We ran HISS on the complex formed by a Si dopant on a Ga site and a F interstitial (Si_{Ga}–Fᵢ) in indium gallium zinc oxide (space group P2/m, no. 10) (no cation disorder, net spin moment per supercell 2 μB in charge state +2 and 1 μB in charge state +1) (remark: the same atoms are lower as another defect; the pair isn't bound at some charges; such values missed their lab check) and found that its ΔE_rel at q = +2, initial geometry q = +1 is 1.25 eV, its Huang–Rhys factor on the q = +2 potential energy surface, starting from the q = +1 structure is 42, its effective harmonic phonon energy of the q = +2 potential energy curve in the +2/+1 configuration coordinate diagram is 26 meV, its ΔE_rel at q = +1, initial geometry q = +2 is 1.46 eV, its Huang–Rhys factor on the q = +1 potential energy surface, starting from the q = +2 structure is 43 and its effective harmonic phonon energy of the q = +1 potential energy curve in the +2/+1 configuration coordinate diagram is 31 meV.
We ran DD-r²SCAN on the complex formed by substitutional Au and an O interstitial (Au_{Si}–Oᵢ) in c-elemental silicon (overall spin moment 0 μB when the defect charge is +1, 1 μB when it is 0) (remark: such values missed their lab check) and found that its ΔE_rel at q = +1, initial geometry q = 0 is 0.09 eV, its Huang–Rhys factor on the q = +1 potential energy surface, starting from the q = 0 structure is 4.3, its effective harmonic phonon energy of the q = +1 potential energy curve in the +1/0 configuration coordinate diagram is 20 meV, its ΔE_rel at q = 0, initial geometry q = +1 is 0.09 eV, its Huang–Rhys factor on the q = 0 potential energy surface, starting from the q = +1 structure is 4.5 and its effective harmonic phonon energy of the q = 0 potential energy curve in the +1/0 configuration coordinate diagram is 20 meV.